DFT results

r2SCAN+rVV10, against HSE06's band edges predicts that C on N's site in Ca3PN (space group Pnma) has a donor ionization energy ΔE_D from the conduction band edge of 1.60 eV, a defect acceptor level above the valence band edge of 1.18 eV and a deepest defect energy level (above the VBM or below the CBM, whichever is closer) of 0.89 eV.
r2SCAN, against HSE06's band edges gives interstitial H in Cu2InNbSe4 (space group Ama2) a donor ionization energy ΔE_D from the conduction band edge of 1.03 eV, a defect acceptor level above the valence band edge of 1.07 eV, a deepest defect energy level (above the VBM or below the CBM, whichever is closer) of 1.03 eV and a formation energy of interstitial H⁺ with the Fermi level at the valence band maximum (H2 gas reference) of 0.38 eV.
r2SCAN, against HSE06's band edges gives H at an interstitial site in monoclinic LiCuO2 (space group C2/m) a donor ionization energy ΔE_D from the conduction band edge of 0.60 eV, an acceptor level of interstitial hydrogen above the valence-band maximum of 2.32 eV and a deepest defect energy level (above the VBM or below the CBM, whichever is closer) of 0.60 eV.
r2SCAN, against HSE06's band edges predicts that interstitial H in 2H-YCuO2 (space group P63/mmc) has a donor ionization energy ΔE_D from the conduction band edge of 2.65 eV, an acceptor level of interstitial hydrogen above the valence-band maximum of 2.19 eV and a deepest defect energy level (above the VBM or below the CBM, whichever is closer) of 1.75 eV.
r2SCAN, against HSE06's band edges gives Tl on Pb's site in Pb4PtTi3O12 (space group I4mm) a donor ionization energy ΔE_D from the conduction band edge of 2.03 eV, a defect acceptor level above the valence band edge of 0.98 eV and a deepest defect energy level (above the VBM or below the CBM, whichever is closer) of 0.98 eV.
r2SCAN+rVV10, against HSE06's band edges predicts that a vacancy on the Te sublattice in chalcopyrite CuAlTe2 has a donor ionization energy ΔE_D from the conduction band edge of 2.18 eV, a defect acceptor level above the valence band edge of 1.06 eV and a deepest defect energy level (above the VBM or below the CBM, whichever is closer) of 1.06 eV.
r2SCAN+rVV10, against HSE06's band edges predicts that a substitutional P impurity at the S site in tetragonal Al2TeS2 (space group I41md) has a donor ionization energy ΔE_D from the conduction band edge of 3.32 eV, an E_A − E_V of 0.83 eV and a deepest defect energy level (above the VBM or below the CBM, whichever is closer) of 0.83 eV.
r2SCAN, against HSE06's band edges predicts that a substitutional N impurity at the O site in Ruddlesden-Popper Ba2SnO4 has a donor ionization energy ΔE_D from the conduction band edge of 3.28 eV, an E_A − E_V of 2.31 eV and a deepest defect energy level (above the VBM or below the CBM, whichever is closer) of 2.06 eV.